Compound  Symmetry  System  Theory  Remark  Result
W2IrNi  Pmm2  +3% uniaxial strain along [100]  PBEsol  -  lowest q = 0 optical phonon frequency ν_opt (minus sign if imaginary) 94.66 1/cm
As₂S₂Se  Pnnm, #58  -  mBEEF  -  average electron effective mass 0.07 m0
Au₂F₅Sc  Immm, #71  at 6 GPa  HSE06  -  calculated direct band gap 1.690 eV
Ge₄PdPt  P4/mmm, #123  -  r2SCAN  without LO-TO splitting  highest optical phonon frequency at Γ 209 1/cm
Ti4RuAg  P4/mmm  -  PBEsol  -  B0 147 GPa
AgCo₂Hf  P4/mmm, #123  -  r2SCAN  -  net magnetization 0.22 μB/atom
Y4NiCu3  P4/mmm  -  r2SCAN+rVV10  -  DOS near EF (about ±0.2 eV) 0.664 states/eV per atom
CaMgO₆Sn₂  R3, #146  -  PBEsol  -  average electron effective mass 0.31 m0